Relaxed structures from a DFT study of O on C's site at the C core of the Lomer edge dislocation in SiC (F-43m)

They can include metastable forms and reference structures, such as a clean host or a free molecule. Learned potentials proposed many of the starting structures, and made any amorphous part.

The defect in the dipole's cell (C279OSi280, charge -2), relaxed in r2SCAN:
560
Lattice="15.3561 -15.482 -1.5404 15.3562 15.482 1.5401 0 0 12.3218" pbc="T T T"
Si 15.323 -13.817 0
C 16.975 -12.722 0
C 13.924 -12.649 -0.001
Si 15.755 -9.392 0
Si 18.834 -9.437 0
Si 12.743 -9.319 0
Si 9.727 -9.217 0.001
C 20.434 -8.352 -0.001
C 14.28 -8.262 0
C 17.318 -8.301 0.001
C 8.184 -8.204 0.001
C 11.268 -8.214 0
Si 6.651 -5.165 0
Si 9.729 -5.164 0
Si 12.74 -5.07 0
Si 15.742 -4.974 0.006
Si 18.831 -4.94 0.003
Si 21.982 -4.874 0.005
Si 25.126 -4.888 -0.003
C 8.189 -4.18 0
C 5.181 -4.061 0
C 11.199 -4.061 0
C 14.169 -3.905 0.001
C 17.23 -3.841 0.011
C 20.344 -3.791 0.005
C 26.759 -3.798 -0.003
C 23.573 -3.707 0.007
Si 7.042 -1.039 0
Si 9.34 -1.039 0
Si 4.184 -0.675 0
Si 12.195 -0.672 -0.001
Si 1.133 -0.581 0
Si 15.237 -0.572 -0.001
Si 18.332 -0.499 0
Si 28.741 -0.515 0.001
Si 21.561 -0.4 0.011
Si 25.554 -0.378 0
C 15.08 -14.903 1.54
Si 14.081 -11.563 1.54
Si 17.13 -11.628 1.54
C 18.764 -10.559 1.541
C 15.67 -10.487 1.54
C 12.681 -10.374 1.54
Si 8.188 -7.189 1.54
Si 11.275 -7.19 1.54
Si 14.295 -7.192 1.541
Si 17.334 -7.188 1.542
Si 20.441 -7.202 1.539
Si 23.547 -7.21 1.539
C 6.641 -6.181 1.54
C 9.735 -6.181 1.54
C 12.78 -6.12 1.54
C 15.795 -6.077 1.542
C 18.873 -6.07 1.543
C 21.991 -6.042 1.538
Si 8.191 -3.176 1.54
Si 5.254 -3.018 1.54
Si 11.13 -3.016 1.54
Si 14.045 -2.821 1.54
Si 20.278 -2.661 1.543
Si 26.852 -2.672 1.535
C 6.775 -2.051 1.54
C 9.606 -2.051 1.54
C 3.936 -1.759 1.54
C 12.446 -1.756 1.54
C 15.46 -1.66 1.542
C 21.805 -1.552 1.474
C 28.546 -1.61 1.541
C 25.361 -1.487 1.526
Si 6.242 1.44 1.54
Si 10.135 1.436 1.539
Si 3.056 1.601 1.54
Si 13.307 1.6 1.538
Si 16.367 1.671 1.531
Si 19.33 1.839 1.487
Si 27.659 1.759 1.541
Si 24.846 2.089 1.534
C 8.181 2.41 1.539
C 4.784 2.656 1.541
C 11.584 2.66 1.539
C 14.737 2.77 1.538
C 17.757 2.862 1.533
C 26.395 3.053 1.534
C 23.522 3.295 1.543
Si 9.749 5.948 1.538
Si 6.624 5.951 1.54
Si 12.893 6.042 1.537
Si 15.969 6.092 1.537
Si 18.988 6.159 1.54
Si 21.998 6.265 1.542
C 8.188 7.11 1.538
C 11.298 7.127 1.537
C 14.41 7.182 1.539
C 17.451 7.215 1.54
C 20.459 7.268 1.541
Si 18.999 10.408 1.54
Si 12.912 10.531 1.539
Si 16.002 10.492 1.539
C 14.523 11.622 1.54
C 17.572 11.574 1.54
Si 17.102 -2.74 1.554
Si 23.59 -2.536 1.589
C 18.57 -1.549 1.572
Si 22.254 2.019 1.551
C 20.686 2.998 1.574
Si 15.323 -13.817 3.08
C 16.975 -12.722 3.081
C 13.924 -12.649 3.081
Si 15.755 -9.392 3.081
Si 18.835 -9.437 3.081
Si 12.742 -9.319 3.081
Si 9.727 -9.217 3.079
C 20.434 -8.351 3.081
C 14.28 -8.263 3.081
C 17.318 -8.302 3.081
C 8.184 -8.204 3.08
C 11.268 -8.214 3.08
Si 6.652 -5.165 3.081
Si 9.729 -5.164 3.08
Si 12.74 -5.07 3.081
Si 15.741 -4.978 3.081
Si 18.834 -4.937 3.081
Si 21.989 -4.893 3.08
Si 25.126 -4.906 3.08
C 8.19 -4.18 3.08
C 5.182 -4.061 3.081
C 11.198 -4.061 3.08
C 14.169 -3.905 3.081
C 17.227 -3.849 3.081
C 20.355 -3.784 3.081
C 23.57 -3.763 3.08
C 26.758 -3.794 3.08
Si 7.041 -1.039 3.081
Si 9.338 -1.039 3.081
Si 22.373 -0.795 3.081
Si 4.185 -0.675 3.08
Si 12.188 -0.672 3.08
Si 1.136 -0.58 3.08
Si 15.211 -0.57 3.081
Si 18.243 -0.478 3.081
Si 28.746 -0.514 3.08
Si 25.541 -0.388 3.08
C 5.902 0.377 3.081
C 10.474 0.378 3.08
C 2.807 0.516 3.081
C 13.562 0.523 3.08
C 16.621 0.597 3.081
C 27.348 0.678 3.08
O 19.353 0.926 3.081
C 22.784 1.015 3.081
C 24.432 1.104 3.081
Si 8.184 3.582 3.08
Si 4.912 3.764 3.081
Si 11.455 3.767 3.079
Si 14.582 3.862 3.08
Si 17.619 3.947 3.081
Si 20.599 4.094 3.081
Si 26.483 4.097 3.08
Si 23.536 4.266 3.08
C 6.596 4.785 3.08
C 9.773 4.785 3.08
C 12.959 4.928 3.079
C 16.045 5.007 3.08
C 19.045 5.102 3.081
C 22.007 5.256 3.081
C 25.066 5.255 3.08
Si 11.295 8.274 3.077
Si 14.401 8.291 3.08
Si 17.442 8.285 3.08
Si 20.458 8.292 3.08
C 9.755 9.433 3.075
C 12.867 9.407 3.08
C 15.945 9.399 3.08
C 18.955 9.36 3.08
Si 14.645 12.723 3.081
Si 17.697 12.66 3.08
C 16.277 13.813 3.08
C 15.076 -14.904 4.62
Si 14.081 -11.562 4.621
Si 17.13 -11.629 4.621
C 18.764 -10.559 4.621
C 15.67 -10.487 4.621
C 12.681 -10.373 4.622
Si 8.188 -7.19 4.62
Si 11.275 -7.191 4.62
Si 14.295 -7.192 4.621
Si 17.334 -7.188 4.62
Si 20.441 -7.202 4.622
Si 23.546 -7.21 4.622
C 6.642 -6.182 4.621
C 9.734 -6.182 4.621
C 12.779 -6.12 4.62
C 15.794 -6.077 4.62
C 18.873 -6.07 4.619
C 21.991 -6.042 4.623
Si 8.191 -3.176 4.621
Si 5.255 -3.018 4.621
Si 11.13 -3.017 4.621
Si 14.044 -2.821 4.621
Si 17.103 -2.74 4.608
Si 20.276 -2.661 4.619
Si 26.852 -2.672 4.625
Si 23.59 -2.535 4.571
C 6.775 -2.051 4.621
C 9.606 -2.051 4.621
C 3.936 -1.759 4.621
C 12.446 -1.757 4.62
C 15.46 -1.66 4.619
C 28.546 -1.61 4.619
C 18.57 -1.55 4.591
C 25.361 -1.487 4.634
Si 6.242 1.44 4.621
Si 10.135 1.437 4.62
Si 3.056 1.601 4.621
Si 13.307 1.601 4.622
Si 16.367 1.671 4.63
Si 27.659 1.759 4.619
Si 22.254 2.019 4.61
Si 24.846 2.089 4.627
C 8.181 2.41 4.62
C 4.784 2.656 4.621
C 11.584 2.661 4.62
C 14.736 2.771 4.621
C 17.757 2.863 4.628
C 20.686 2.997 4.588
C 26.395 3.053 4.626
C 23.522 3.295 4.618
Si 9.75 5.948 4.62
Si 6.624 5.951 4.621
Si 12.893 6.043 4.621
Si 15.969 6.092 4.623
Si 18.988 6.159 4.622
Si 21.998 6.265 4.619
C 8.188 7.11 4.62
C 11.298 7.129 4.62
C 14.41 7.182 4.621
C 17.451 7.215 4.621
C 20.459 7.268 4.62
Si 18.999 10.408 4.621
Si 12.913 10.532 4.62
Si 16.002 10.492 4.621
C 14.524 11.621 4.62
C 17.572 11.574 4.62
C 21.805 -1.551 4.687
Si 19.329 1.839 4.676
C 19.736 0.688 6.114
Si 15.32 -13.818 6.161
C 16.974 -12.723 6.161
C 13.921 -12.65 6.161
Si 15.755 -9.391 6.161
Si 18.834 -9.437 6.162
Si 12.743 -9.318 6.162
Si 9.727 -9.218 6.159
C 20.433 -8.352 6.162
C 14.28 -8.262 6.161
C 17.318 -8.301 6.161
C 8.183 -8.207 6.159
C 11.268 -8.214 6.16
Si 6.652 -5.165 6.161
Si 9.728 -5.165 6.161
Si 12.74 -5.07 6.161
Si 15.742 -4.974 6.157
Si 18.831 -4.94 6.158
Si 21.981 -4.873 6.156
Si 25.126 -4.887 6.163
C 8.189 -4.181 6.161
C 5.182 -4.062 6.161
C 11.198 -4.061 6.161
C 14.168 -3.905 6.16
C 17.229 -3.841 6.151
C 20.343 -3.791 6.157
C 26.759 -3.797 6.162
C 23.572 -3.706 6.153
Si 7.042 -1.039 6.161
Si 9.34 -1.038 6.161
Si 4.184 -0.675 6.161
Si 12.195 -0.672 6.161
Si 1.133 -0.581 6.161
Si 15.237 -0.572 6.163
Si 18.331 -0.499 6.163
Si 28.741 -0.515 6.159
Si 21.56 -0.399 6.151
Si 25.554 -0.377 6.161
C 5.902 0.377 6.161
C 10.478 0.377 6.16
C 2.805 0.516 6.161
C 13.573 0.52 6.16
C 16.653 0.586 6.16
C 27.338 0.678 6.161
C 22.726 1.045 6.164
C 24.369 1.056 6.158
Si 8.184 3.582 6.161
Si 4.912 3.764 6.162
Si 11.457 3.766 6.161
Si 14.586 3.86 6.165
Si 17.624 3.939 6.177
Si 20.6 4.078 6.157
Si 26.484 4.098 6.163
Si 23.537 4.267 6.156
C 6.596 4.785 6.161
C 9.774 4.785 6.161
C 12.961 4.927 6.161
C 16.048 5.005 6.164
C 19.05 5.097 6.157
C 22.005 5.249 6.153
C 25.068 5.257 6.158
Si 11.295 8.275 6.163
Si 14.401 8.291 6.162
Si 17.443 8.284 6.162
Si 20.459 8.29 6.161
C 9.755 9.434 6.166
C 12.867 9.407 6.161
C 15.946 9.398 6.161
C 18.956 9.36 6.161
Si 14.645 12.723 6.159
Si 17.697 12.66 6.161
C 16.277 13.813 6.161
C 15.073 -14.904 7.701
Si 14.08 -11.563 7.701
Si 17.129 -11.629 7.701
C 18.763 -10.559 7.702
C 15.669 -10.486 7.701
C 12.68 -10.375 7.701
Si 8.186 -7.193 7.701
Si 11.274 -7.191 7.701
Si 14.296 -7.19 7.7
Si 17.333 -7.188 7.701
Si 20.44 -7.2 7.701
Si 23.544 -7.208 7.702
C 6.641 -6.183 7.701
C 9.733 -6.184 7.701
C 12.779 -6.12 7.701
C 15.795 -6.073 7.699
C 18.87 -6.07 7.701
C 21.992 -6.034 7.7
Si 8.191 -3.175 7.701
Si 5.254 -3.017 7.701
Si 11.13 -3.016 7.701
Si 14.046 -2.821 7.701
Si 17.099 -2.754 7.7
Si 20.258 -2.672 7.696
Si 26.834 -2.672 7.699
Si 23.551 -2.554 7.69
C 6.774 -2.05 7.701
C 9.606 -2.051 7.701
C 3.934 -1.759 7.701
C 12.447 -1.758 7.701
C 15.464 -1.665 7.701
C 18.558 -1.601 7.696
C 28.535 -1.611 7.7
C 21.767 -1.485 7.705
C 25.324 -1.483 7.702
Si 6.242 1.44 7.701
Si 10.141 1.436 7.701
Si 3.055 1.601 7.702
Si 13.321 1.598 7.701
Si 16.401 1.66 7.705
Si 19.419 1.757 7.697
Si 27.655 1.758 7.7
Si 22.25 2.064 7.701
Si 24.834 2.075 7.7
C 8.181 2.411 7.701
C 4.783 2.656 7.702
C 11.589 2.659 7.7
C 14.751 2.765 7.701
C 17.799 2.837 7.702
C 20.696 3.034 7.698
C 26.387 3.044 7.701
C 23.538 3.308 7.699
Si 9.75 5.947 7.702
Si 6.624 5.951 7.702
Si 12.895 6.041 7.702
Si 15.971 6.09 7.705
Si 18.991 6.154 7.701
Si 21.997 6.259 7.699
C 8.188 7.11 7.702
C 11.299 7.127 7.703
C 14.412 7.182 7.702
C 17.454 7.213 7.701
C 20.461 7.266 7.7
Si 18.999 10.407 7.702
Si 12.912 10.531 7.702
Si 16.002 10.492 7.701
C 14.523 11.621 7.701
C 17.572 11.574 7.701
Si 15.32 -13.818 9.241
C 16.974 -12.723 9.241
C 13.922 -12.65 9.241
Si 15.755 -9.391 9.241
Si 18.834 -9.436 9.242
Si 12.743 -9.317 9.24
Si 9.727 -9.218 9.243
C 14.282 -8.26 9.241
C 17.318 -8.3 9.242
C 20.434 -8.35 9.241
C 8.183 -8.207 9.244
C 11.268 -8.214 9.242
Si 6.651 -5.165 9.241
Si 9.728 -5.165 9.241
Si 12.739 -5.07 9.241
Si 15.739 -4.978 9.242
Si 18.826 -4.94 9.242
Si 21.97 -4.878 9.241
Si 25.121 -4.885 9.241
C 8.189 -4.18 9.241
C 5.181 -4.062 9.241
C 11.197 -4.061 9.241
C 14.167 -3.906 9.241
C 17.222 -3.853 9.242
C 20.343 -3.789 9.242
C 26.752 -3.792 9.241
C 23.55 -3.697 9.241
Si 7.042 -1.038 9.241
Si 9.341 -1.038 9.241
Si 4.183 -0.675 9.241
Si 12.199 -0.672 9.241
Si 1.131 -0.581 9.241
Si 15.244 -0.573 9.242
Si 18.345 -0.508 9.242
Si 28.737 -0.516 9.241
Si 21.551 -0.377 9.242
Si 25.539 -0.375 9.241
C 5.901 0.377 9.242
C 10.48 0.377 9.241
C 2.804 0.516 9.242
C 13.578 0.518 9.241
C 16.665 0.579 9.241
C 19.76 0.672 9.242
C 27.333 0.674 9.241
C 22.727 1.058 9.242
C 24.365 1.061 9.242
Si 8.185 3.581 9.241
Si 4.912 3.764 9.242
Si 11.46 3.765 9.241
Si 14.595 3.856 9.241
Si 17.642 3.922 9.241
Si 20.604 4.088 9.242
Si 26.481 4.095 9.241
Si 23.541 4.272 9.241
C 6.596 4.785 9.242
C 9.775 4.784 9.241
C 12.965 4.924 9.241
C 16.058 4.997 9.241
C 19.052 5.1 9.242
C 22.01 5.256 9.242
C 25.071 5.26 9.241
Si 11.293 8.276 9.242
Si 14.401 8.291 9.241
Si 17.444 8.283 9.241
Si 20.459 8.288 9.241
C 9.749 9.44 9.244
C 12.866 9.407 9.242
C 15.946 9.398 9.241
C 18.956 9.359 9.241
Si 14.639 12.723 9.241
Si 17.694 12.66 9.241
C 16.273 13.813 9.241
C 15.076 -14.904 10.781
Si 14.081 -11.562 10.781
Si 17.13 -11.628 10.781
C 18.763 -10.559 10.782
C 15.67 -10.486 10.781
C 12.682 -10.372 10.779
Si 8.188 -7.19 10.782
Si 11.275 -7.19 10.782
Si 14.296 -7.191 10.783
Si 17.333 -7.188 10.783
Si 20.44 -7.2 10.783
Si 23.545 -7.208 10.78
C 6.641 -6.182 10.782
C 9.734 -6.182 10.782
C 12.779 -6.12 10.782
C 15.795 -6.074 10.785
C 18.87 -6.07 10.783
C 21.992 -6.034 10.782
Si 8.191 -3.175 10.781
Si 5.254 -3.017 10.781
Si 11.13 -3.016 10.781
Si 14.046 -2.821 10.782
Si 17.1 -2.754 10.784
Si 20.258 -2.673 10.788
Si 26.835 -2.672 10.783
Si 23.552 -2.554 10.792
C 6.774 -2.05 10.781
C 9.606 -2.051 10.781
C 3.934 -1.759 10.782
C 12.447 -1.758 10.781
C 15.464 -1.665 10.782
C 18.558 -1.601 10.788
C 28.535 -1.611 10.782
C 21.768 -1.486 10.779
C 25.324 -1.483 10.781
Si 6.242 1.44 10.781
Si 10.141 1.436 10.781
Si 3.055 1.601 10.782
Si 13.321 1.598 10.78
Si 16.402 1.66 10.778
Si 19.419 1.757 10.787
Si 27.656 1.758 10.782
Si 22.251 2.064 10.783
Si 24.834 2.075 10.783
C 8.181 2.41 10.781
C 4.783 2.656 10.782
C 11.59 2.659 10.78
C 14.752 2.764 10.78
C 17.799 2.836 10.781
C 20.696 3.034 10.786
C 26.387 3.044 10.781
C 23.538 3.308 10.784
Si 9.75 5.948 10.781
Si 6.623 5.952 10.781
Si 12.895 6.041 10.78
Si 15.972 6.089 10.778
Si 18.991 6.154 10.782
Si 21.998 6.259 10.784
C 8.187 7.111 10.781
C 11.298 7.127 10.78
C 14.412 7.181 10.78
C 17.454 7.213 10.782
C 20.461 7.266 10.783
Si 18.998 10.408 10.781
Si 12.91 10.533 10.781
Si 16.001 10.492 10.781
C 14.52 11.622 10.781
C 17.571 11.574 10.781
C 5.902 0.377 12.322
C 10.478 0.377 12.321
C 2.805 0.516 12.322
C 13.573 0.519 12.322
C 16.653 0.586 12.323
C 27.338 0.678 12.32
C 22.726 1.045 12.319
C 24.37 1.056 12.325
Si 8.184 3.582 12.321
Si 4.912 3.764 12.322
Si 11.457 3.766 12.32
Si 14.587 3.86 12.317
Si 17.625 3.938 12.306
Si 20.601 4.077 12.327
Si 26.485 4.099 12.319
Si 23.538 4.267 12.326
C 6.596 4.785 12.322
C 9.774 4.784 12.321
C 12.962 4.926 12.32
C 16.049 5.004 12.318
C 19.05 5.096 12.327
C 22.005 5.249 12.33
C 25.068 5.257 12.324
Si 11.293 8.275 12.319
Si 14.401 8.291 12.32
Si 17.442 8.284 12.321
Si 20.459 8.291 12.322
C 9.75 9.439 12.319
C 12.866 9.407 12.32
C 15.945 9.399 12.321
C 18.955 9.36 12.322
Si 14.639 12.723 12.322
Si 17.694 12.66 12.321
C 16.273 13.813 12.322
C 19.736 0.688 12.371
